With TM, we obtain for Au3 Bi1 Cu1 In1 (#156) (using the Ni3CuInBi cell parameters) a density of states within about 0.2 eV of the Fermi level of 0.251 states/eV per atom. Calculations on LaOs2Cd2C (P4/mmm) with r2SCAN+SOC yield a density of states within about 0.2 eV of the Fermi level of 0.552 states/eV per atom. With MACE-MPA-0 (machine-learned potential), we obtain for Cs1 Lu1 O2 (#166) an elastic constant C44 of 32.49 GPa, a Poisson's ratio (Hill average) of 0.260, a longitudinal speed of sound in a polycrystal of 4.450 km/s, a transverse speed of sound in a polycrystal of 2.535 km/s and an elastic Debye temperature of 321.0 K. Calculations on Sb2O3 (antimony(III) oxide) (#11) with BEEF-vdW yield a calculated band gap of 3.04 eV. Experimentally, Sb2O3 (senarmontite, Fd-3m) has a band gap of 4.2 eV.